crystal	symmetry	method	result
La2SrSe4	#63	r2SCAN+rVV10 shifted to the HSE06 gap	refractive index at long wavelengths 2.44; electronic permittivity 5.97; refractive index at 589 nm 2.64; birefringence at long wavelengths 0.036; birefringence at 589 nm 0.064; onset of direct absorption at 1 per μm 2.56 eV
MgIn2SnAs4	I-42m	r2SCAN+rVV10	electron density of states mass 0.055 m_e; effective density of conduction states at 300 K 3.2e+17 per cm³; distance to the next conduction band 1.12 eV; hole mass 0.49 m_e; hole density of states mass 1.2 m_e; effective density of valence states at 300 K 3.5e+19 per cm³
Mn3Fe2NbP6O24	#1	r2SCAN+U	net moment 0.00 μB/atom
Ir2Sr3Ge4	#12	r2SCAN	elastic constant (C44) 27.6 GPa; elastic constant (C55) 35.9 GPa; elastic constant (C66) 43.5 GPa; elastic constant (C15) 9.5 GPa; elastic constant (C25) -5.5 GPa; elastic constant (C35) -13.0 GPa